Simulation summary

Within r²SCAN, NdMn₂Ge₂ in #139 is found to have a shear modulus of 56 GPa and a Young's modulus of 137 GPa.
Within r2SCAN+rVV10, Ca₂SnS₄ in #10 is found to have a shear modulus of 32 GPa and a Young's modulus of 82 GPa.
Within r²SCAN, Y₃BO₃N₂ in #47 is found to have a shear modulus of 23 GPa and a Young's modulus of 65 GPa.
Within r²SCAN, beta-strontium bromide in #225 is found to have a shear modulus of 11 GPa and a Young's modulus of 30 GPa.
Within r2SCAN+rVV10, CdBr₃Cl₂ in #2 is found to have a shear modulus of 7 GPa and a Young's modulus of 17 GPa.
NaNi3O6 in Cmcm was studied in r2SCAN+U+rVV10, where its shear modulus equals 44 GPa and its Young's modulus equals 111 GPa.
Within r2SCAN+rVV10, Na₂MgSc₂Te₅ in #156 is found to have a shear modulus of 20 GPa and a Young's modulus of 50 GPa.
CdGa₆GeAs₈ in #216 was studied in r²SCAN, where its shear modulus equals 38 GPa and its Young's modulus equals 96 GPa.
AlTaO4 in I41/a was studied in PBEsol, where its shear modulus equals 72.4 GPa and its Young's modulus equals 198 GPa.
Within r²SCAN, AlV₁₄N₁₅ in #160 is found to have a shear modulus of 278.9 GPa and a Young's modulus of 661 GPa.
magnesium thioaluminate in #31 was studied in r²SCAN, where its shear modulus equals 22 GPa and its Young's modulus equals 56 GPa.
Li₃Mn(CO₃)₃ in #40 was studied in r2SCAN+U, where its shear modulus equals 23 GPa and its Young's modulus equals 60 GPa.
Within r²SCAN, Ba₅(BO₃)₃Cl in #20 is found to have a shear modulus of 24 GPa and a Young's modulus of 64 GPa.
bismuth orthovanadate in #14 was studied in r²SCAN, where its shear modulus equals 37 GPa and its Young's modulus equals 90 GPa.
Within r2SCAN+rVV10, NaInTe₂ in #122 is found to have a shear modulus of 5 GPa and a Young's modulus of 14 GPa.
HfMoCl₈ in #3 was studied in r2SCAN+U+rVV10, where its shear modulus equals 8 GPa and its Young's modulus equals 21 GPa.
CoTi2O4 in I41/a was studied in r2SCAN+U, where its shear modulus equals 49 GPa and its Young's modulus equals 135 GPa.
Ba3Sb2 in Pnma was studied in r2SCAN+rVV10, where its shear modulus equals 14 GPa and its Young's modulus equals 36 GPa.
Fe2GaCrO6 in Cm was studied in r2SCAN+U, where its shear modulus equals 69 GPa and its Young's modulus equals 183 GPa.
Ba₂OsO₃N in #71 was studied in r²SCAN, where its shear modulus equals 67 GPa and its Young's modulus equals 173 GPa.
Within r²SCAN, ZrTi₂Nb in #191 is found to have a shear modulus of 33 GPa and a Young's modulus of 89 GPa.
VCr₃Mn in #65 was studied in r²SCAN, where its shear modulus equals 106 GPa and its Young's modulus equals 237 GPa.
TiVCrC in #129 was studied in r²SCAN, where its shear modulus equals 112 GPa and its Young's modulus equals 277 GPa.
Within r2SCAN+rVV10, Cu18Zn2O15 in I-4 is found to have a shear modulus of 21 GPa and a Young's modulus of 60 GPa.
Within r²SCAN, LiFeSiO₄ in #20 is found to have a shear modulus of 30 GPa and a Young's modulus of 77 GPa.
Within r²SCAN, Co2Pd3Zn4 in P-3m1 is found to have a shear modulus of 46 GPa and a Young's modulus of 125 GPa.
Mn₄AgAl₃ in #123 was studied in PBEsol, where its shear modulus equals 95 GPa and its Young's modulus equals 241 GPa.
Within r2SCAN+rVV10, ZnInSbTe in R3m is found to have a shear modulus of 21 GPa and a Young's modulus of 54 GPa.
Ni₃Ir₇ in #12 was studied in r²SCAN, where its shear modulus equals 158 GPa and its Young's modulus equals 405 GPa.
CaLa₂Te₄ in #122 was studied in r²SCAN, where its shear modulus equals 24 GPa and its Young's modulus equals 60 GPa.
Within r²SCAN, Li₂Tc₄O₉ in #165 is found to have a shear modulus of 36 GPa and a Young's modulus of 98 GPa.
Within r²SCAN, pyrope (Mg₃Al₂Si₃O₁₂) is found to have a shear modulus of 94 GPa and a Young's modulus of 239 GPa. Measurements on Mg3Al2Si3O12 (Ia-3d) find a shear modulus of 90 GPa (garnet).